## CoFeV2Zr2 [C2/m, monoclinic]
r2SCAN meta-GGA results
K0: 145 GPa

## ordered Mg0.5Zn0.5S [P-4m2, tetragonal]
r2SCAN meta-GGA results
K0: 68 GPa

## C-type Lu2O3
r2SCAN+rVV10 results
K0: 167 GPa
measured: bulk modulus = 138.96 GPa (Mn2O3 type, polycrystal, 293 K, isothermal, 96% dense, resonance)

## Zn2Pd3Mg3 [Immm, orthorhombic]
r2SCAN meta-GGA results
K0: 102 GPa

## Y4CN [R-3m, rhombohedral]
r2SCAN meta-GGA results
K0: 72 GPa

## KZnP [P63/mmc]
r2SCAN meta-GGA results
K0: 42 GPa

## NiGd [Cmcm, orthorhombic]
r2SCAN meta-GGA results
K0: 75 GPa

## Fe3Y [R-3m, rhombohedral]
r2SCAN meta-GGA results
K0: 109 GPa

## CdLi2Ge [Fm-3m, cubic]
r2SCAN+rVV10 results
K0: 47 GPa

## orthorhombic VCrO4 [Cmcm, orthorhombic]
r2SCAN meta-GGA results
K0: 109 GPa
measured: bulk modulus = 63 GPa (VCrO4-type)

## Zr15ScSi16 [Cm, monoclinic]
r2SCAN meta-GGA results
K0: 146 GPa

## MoGe [P213, cubic]
r2SCAN meta-GGA results
K0: 201 GPa

## PtRh24Co23As24 [Pm, monoclinic]
r2SCAN meta-GGA results
K0: 197 GPa

## RbTaO3 [Pm-3m]
r2SCAN meta-GGA results
K0: 205 GPa

## La16Pd15AuSb32 [I-42m]
r2SCAN+rVV10 results
K0: 71 GPa

## Pd2Si [P-62m]
DFT (PBEsol) results
K0: 204 GPa